Calculated properties

| formula | symmetry | case | method | remark | substitution energy [eV] |
|---|---|---|---|---|---|
| BaMg2Ag2Ga2 intermetallic | #166 | In-on-Ga substitution (InGa), 1/8 substitution | MS-PBEl | doubtful: it includes the strain energy of another functional's geometry | 0.06 |